Calculated properties

Task: estimate the r2SCAN result for LaY3Ag4 in P4/mmm.
Answer: interband ε2 (0.5 eV) 55, interband ε2 (0.75 eV) 46, interband ε2 (1 eV) 29, interband ε2 (1.25 eV) 15, interband ε2 (1.5 eV) 9.8 and interband ε2 (2 eV) 7.8

Task: estimate the r2SCAN result for monoclinic Cu₂Ag₂TeO₆ in No. 12.
Answer: volume 13.7 Å³/atom